Compound, System, Method, Remark, Thermodynamically stable charge state for all Fermi levels in the InAs gap [e]
In on As's site near the interface of HfO2 on In-terminated InAs(001), "1.1 Å into the InAs from interface 2, the lower cation-terminated (001) face of InAs against HfO2, at a site bonded to 4 In", r²SCAN, one site in one model; shallow levels aren't counted; includes a wider rearrangement of the stack, 4
an O vacancy near the interface of Al2O3 on In-terminated InAs(001), "3.2 Å into the amorphous Al2O3 from interface 2, the lower cation-terminated (001) face of InAs against Al2O3, at a site bonded to 3 Al", HISS, one site in one model; shallow levels aren't counted; includes a wider rearrangement of the stack; a nearby site is lower; a lower state of another sort isn't counted; a lower structure may be missing, 2